When the (11-21) surface of Ca26ZrC27Se9 (space group P-6m2) is calculated with r²SCAN (remark: may be polar), the surface energy σ is 0.9 J/m².

When a (10-13)-oriented surface of Sc6HfZr2N6 (space group P-31m) is calculated with r2SCAN+rVV10, the work function is 3.6 eV.

When a (010)-oriented surface of Sr7Cu16CdSi8Se32 (space group C2) is calculated with r²SCAN (remark: may be polar), the surface energy σ is 0.3 J/m².

When MgFeIr2 (space group P4/mmm) is calculated with r²SCAN, the ρ is 13.65 g/cm3, the cohesive energy per atom is 5.42 eV per atom and the DOS at the Fermi level is 0.27 per eV per atom.

We ran r2SCAN+U on TiWO4 (space group P2/c) and found that its magnetic moment per atom is 0.0 μB/atom.

We ran r2SCAN+U on TiV9O25 (space group P21/m) and found that its average volume per atom is 12 Å³/atom.

We ran PBEsol on Ti14C13Bi (space group R3m) and found that its ΔHf is -0.9 eV per atom.

When InHf4S8 (space group R-3m) is calculated with r²SCAN, the ρ is 5.22 g/cm3, the decomposition energy (negative if stable) is 23 meV/atom, the cohesive energy per atom is 5.60 eV per atom and the DOS at the Fermi level is 0.32 per eV per atom.

We ran PBEsol on a (10-10)-oriented surface of CoNiGaGe2 (space group P3m1) (spin-unpolarized) and found that its surface energy σ is 1.1 J/m².

We ran the study of adsorption in HSE06+D4 (starting from r2SCAN+rVV10's structures) on a (100)-oriented surface of CsCuHfSe3 (space group P21/m) (slab: large) and found that its HSE06-D4 adsorption energy of CO is -0.18 eV.

When BaZn3(NH2)3ClF4 (space group P1) is calculated with HSE06, the ΔHf is -1.4 eV per atom.

When Cr3Pt2N2 (space group P-3m1) is calculated with PBEsol, the bulk modulus B is 321 GPa.

We ran HSE06 on CsMoSb (space group P63/m) and found that its calculated electronic band gap is 0.4 eV.

We ran DD-RSH-CAM on AlP (space group P6cc) and found that its calculated electronic band gap is 3.1 eV. Experimentally, AlP (F-43m) has a band gap of 2.45 eV (300 K, indirect).

We ran PBEsol on Pr3Si2 (space group R-3) and found that its shear modulus is 12 GPa and its E is 34 GPa.

When Ir3PtSn4 (space group P21/c) is calculated with r²SCAN, the shear modulus is 59 GPa and the E is 158 GPa.

We ran HSE06 on CaGeSi (space group R-3m) and found that its calculated electronic band gap is 0.0 eV.

When GeSeS (space group C2/c) is calculated with an optimally tuned hybrid (PBE-based, with a spin-orbit correction), the calculated smallest vertical gap minus fundamental gap at the optimally tuned hybrid level is 0.21 eV.

When V8Si3Te7 (space group Amm2) is calculated with PBEsol, the shear modulus is 16 GPa and the E is 41 GPa.

We ran HSE06 on Ca8As2S5 (space group I4/mmm) and found that its calculated electronic band gap is 0.0 eV.

When Na5Nd4Cu(BO3)6 (space group Cm) is calculated with r²SCAN, the bulk modulus B is 96 GPa.

We ran PBEsol on LiTaO2 (space group R3m) and found that its shear modulus is 88 GPa and its E is 225 GPa.

When Zn2InAl3Se8 (space group P1) is calculated with r2SCAN+rVV10, the shear modulus is 24 GPa and the E is 61 GPa.

When Ra3In4Se5 (space group P-3m1) is calculated with HSE06, the calculated smallest valence-to-conduction band separation at the same k-point is 1.56 eV and the calculated band-gap energy (incl. SOC) is 1.41 eV.

When CuP3 (space group I-42d) is calculated with r²SCAN, the bulk modulus B is 102 GPa.

We ran the study of a defect (r2SCAN+rVV10, against HSE06's band edges, with one trapped carrier's self-interaction removed) on S_Cl in LaTeCl (space group Pnma) and found that its defect formation energy for a midgap Fermi level, minimized over the allowed atomic chemical potentials is 0.19 eV.

We ran r²SCAN on a (100)-oriented surface of K2BiPaO6 (space group Fm-3m) and found that its surface energy σ is 1.0 J/m².

When NaSr3SbO6 (space group R-3c) is calculated with BEEF-vdW, the magnetic moment per atom is 0.0 μB/atom.

We ran HSE06 on Na8Ta2WSe12 (space group Cc) and found that its calculated smallest valence-to-conduction band separation at the same k-point is 1.90 eV.

When the (101) surface of W5Ge3 (space group I4/mcm) is calculated with r²SCAN, the surface energy σ is 1.6 J/m².

When CaPdF4 (space group I4/mcm) is calculated with r²SCAN, the ρ is 4.59 g/cm3, the decomposition energy (negative if stable) is 8 meV/atom and the cohesive energy per atom is 4.44 eV per atom. In the lab, it shows a density of 4.58 g/cm³ (KBrF4 type, X-ray).

We ran r²SCAN on Ta2Co5Rh (space group P4/mmm) and found that its ΔHf is -0.2 eV per atom.